{"compound": "host-network oxygen near the interface of a-InGaZnO4 covered by a-Al2O3", "system": "3.8 Å into the amorphous InGaZnO4 from interface 1, total charge +1, reaction: O-H → H on another O, sought towards the channel's middle", "method": "r2SCAN + harmonic transition-state theory", "remark": "one path at one site in one model; the reactants have a lower arrangement; only H's modes are counted, with one too many at the saddle; no tunnelling; not checked against measurements", "forward H/D kinetic isotope effect at 125 °C": 1.9, "forward H/D kinetic isotope effect at 400 °C": 1.3}